According to r2SCAN+SOC, InGaAl₅P₇ (R3m) (remark: doubtful: it includes the strain energy of another functional's geometry) has a formation energy per atom of -0.65 eV per atom.
According to SCAN, WRu₂Zn (Fm-3m) has a formation energy per atom of -0.19 eV per atom.
At the PBEsol+D3(BJ) level, Na₃NbSe₂Te₂ (Fmm2) shows a formation energy per atom of -0.72 eV per atom.
At the TM level, HfSnS₄ (C2/m) (remark: doubtful: it includes the strain energy of another functional's geometry) shows a formation energy per atom of -1.06 eV per atom.
At the PBEsol level, Sb₄GaP₃As₂ (Cm) shows a formation energy per atom of 0.03 eV per atom.
According to RPA@r2SCAN, AsS₂ (P6₃/mmc) (remark: doubtful: it includes the strain energy of another functional's geometry) has a formation energy per atom of 0.27 eV per atom.
At the PET-MAD-S 1.6 (machine-learned potential) level, Sc₂NbMo₃ (R-3m) shows a formation energy per atom of -0.01 eV per atom.
According to PBEsol, VMoF₆ (R-3) has a formation energy per atom of -2.49 eV per atom.
At the PET-OMat-S (machine-learned potential) level, Cr3Sn (Pm-3n) shows a formation energy per atom of 0.29 eV per atom.
At the r2SCAN level, Sc4CoPd2Zn (R-3m) shows a formation energy per atom of -0.61 eV per atom.
At the PBEsol level, VCrP (P-62m) shows a formation energy per atom of -0.76 eV per atom.
When La2Al2O6 (R-3c) is measured, the formation enthalpy is -3588 kJ/mol, or -3.7185 eV/atom (298 K). According to r2SCAN, LaAlO₃ (P2₁/m) has a formation energy per atom of -3.52 eV per atom.